ordered CrSe0.5S0.5 (C222, orthorhombic) | r2SCAN meta-GGA | largest atomic moment 3.45 μB | magnetisation 1.10 T | lead of parallel spins over the best other order 4.3 meV per magnetic atom
TiH (P63/mmc, hexagonal) | r2SCAN meta-GGA (remark: the magnetic order is undecided) | largest atomic moment 0.29 μB | magnetisation 0.32 T | size of the spin polarisation at Fermi level 10 % | lead of parallel spins over the best other order 2.4 meV per magnetic atom
PaN2 (Fm-3m, cubic) | r2SCAN meta-GGA | largest atomic moment 0.34 μB | magnetisation 0.21 T | size of the spin polarisation at Fermi level 2 % | lead of parallel spins over the best other order 4 meV per magnetic atom
Li5Ba3Zn4 (P3m1, trigonal) | r2SCAN meta-GGA | largest atomic moment 0.16 μB | magnetisation 0.00 T | size of the spin polarisation at Fermi level 23 %
LiLa2FeO6 (R-3, rhombohedral) | r2SCAN meta-GGA | largest atomic moment 2.37 μB | magnetisation 0.00 T | lead of parallel spins over the best other order -12 meV per magnetic atom
ZnCo(PO4)(OH) (P-1, triclinic) | r2SCAN+U | largest atomic moment 2.64 μB | magnetisation 0.00 T | lead of parallel spins over the best other order -1 meV per magnetic atom
LiCrS2 (P-3m1, trigonal) | r2SCAN meta-GGA | largest atomic moment 2.69 μB | magnetisation 0.00 T; vs measured: ordered moment = 2.26 μB (for Cr, powder neutron diffraction)
CoFeO4 (Cmmm, orthorhombic) | r2SCAN meta-GGA | largest atomic moment 1.60 μB | magnetisation 0.67 T | size of the spin polarisation at Fermi level 100 % | lead of parallel spins over the best other order 6 meV per magnetic atom